{"compound": "CH3CHI adsorbed on CO-precovered Mo(110) with 10.7 CO per nm²", "system": "1.12 nm² cell", "method": "rev-vdW-DF2", "remark": "the layer rearranges into a higher form than its reference, and a lower one may exist; an adsorbed state may be short-lived", "closest C(ads)–Mo(surf) contact [Å]": 2.25, "closest I(ads)–Mo(surf) contact [Å]": 2.72, "longest C-H bond length in the adsorbate [Å]": 1.10, "C–C bond distance in the adsorbate [Å]": 1.51, "C-I bond length of the adsorbed species [Å]": 2.26}